Calculations on FeTaTe3 in P21/m, No. 11 (ferromagnetic (010) planes stacked antiferromagnetically) with r²SCAN+D3(BJ) yield a net magnetic moment of 0.00 μB/atom.
With HSE06+D3(BJ), we obtain for C30H15IN9 in P1, No. 1 (under 3 GPa) (remark: doubtful: a missing or small moment may come from starting with too little spin, or none) a net magnetic moment of 0.00 μB/atom.
With HSE12s, we obtain for W3Cr3C2N4 in P3m1, No. 156 a net magnetic moment of 0.68 μB/atom.
Calculations on MnPd11 in Immm, No. 71 (ferromagnetic (001) planes stacked antiferromagnetically) with PBEsol yield a net magnetic moment of 0.00 μB/atom.
With r2SCAN, we obtain for Fe6GeO8 in Fm-3m, No. 225 (under 6 GPa) a net magnetic moment of 0.80 μB/atom.
In experiments on unstrained Fe (Im-3m), the saturation moment per atom is 2.22 μB (from saturation magnetisation). Calculations on Fe in Fm-3m, No. 225 (shear strain of +3.6% between the [001] and [110] directions) with rVV10 yield a net magnetic moment of 0.89 μB/atom.
Calculations on Sr2RhMnN in P4/mmm, No. 123 with PBEsol yield a net magnetic moment of 0.84 μB/atom.
Calculations on Fe3In4 in C2/m with SCAN+rVV10 yield a net magnetic moment of 0.00 μB/atom.
Calculations on Ti2OF5 in Imm2, No. 44 with r2SCAN yield a net magnetic moment of 0.12 μB/atom.
Calculations on ScMn2Ge4 in I4/mmm, No. 139 with r²SCAN+rVV10 yield a net magnetic moment of 0.97 μB/atom.
With PBEsol, we obtain for Co2GaGe in Fm-3m (+1.5% uniaxial strain along [111]) a net magnetic moment of 0.29 μB/atom.
With GAM, we obtain for IrNi6 in R-3m, No. 166 a net magnetic moment of 0.71 μB/atom.
Calculations on CrTi2HfN4 in Cmmm, No. 65 with r²SCAN+rVV10 yield a net magnetic moment of 0.21 μB/atom.
With HISS, we obtain for Ba2MnP2O8 in C2/m, No. 12 (ε_biax = -1.6% in the (001) plane) a net magnetic moment of 0.38 μB/atom.
With HSE06, we obtain for Ti2VSe6 in C2/m a net magnetic moment of 0.17 μB/atom.
Calculations on MgVF5 in C2/c, No. 15 (using the MgInF5 cell parameters) with PBEsol yield a net magnetic moment of 0.29 μB/atom.